Simulation summary

According to HSE06 on r²SCAN+rVV10 geometries, polar orthorhombic (Pca21) Hf0.5Zr0.5O2 with Sr on 3.12% of the cation sites and W on 3.12% of the cation sites (stress-free, one quasi-random Hf15Zr15SrWO64 cell, lowest unconstrained path found for polarization reversal in 32 formula units) (remark: not checked against measurements; its saddle is one of uniform reversal) has a switching barrier of 30.1 meV per formula unit.
According to r2SCAN, orthorhombic Pca2_1 ZrO2 with Y and Gd on 3.12% and 3.12% of the cation sites and compensating V_O on 1.56% of the O sites (stress-free, one quasi-random Zr30YGdO63 cell, uniform polarization reversal with oxygen crossing the cation planes, through Pbcm) (remark: not checked against measurements) has a switching barrier of 142.1 meV per formula unit, an energy of the reversed state relative to the start, with the dopants left in place of 2.7 meV per formula unit and a spontaneous polarization (half the charge switched along c) of 67.7 μC/cm².
At the r2SCAN level, wurtzite ZnO co-doped with Li (8.33% of cation sites) and Y (8.33% of cation sites) (stress-free, one quasi-random Zn40Li4Y4O48 cell, lowest unconstrained path found for polarization reversal in 48 formula units) (remark: not checked against measurements) shows a switching barrier of 42.3 meV per formula unit.
According to LDA, polar orthorhombic Hf0.5Zr0.5O2 (space group Pca2_1) with 12.5% of the cations replaced by Y and 6.25% by W (stress-free, one quasi-random Hf13Zr13Y4W2O64 cell, uniform polarization reversal through the tetragonal structure) (remark: not checked against measurements) has a switching barrier of 31.4 meV per formula unit, an energy of the reversed state relative to the start, with the dopants left in place of 1.0 meV per formula unit and a spontaneous polarization (half the charge switched along c) of 52.8 μC/cm².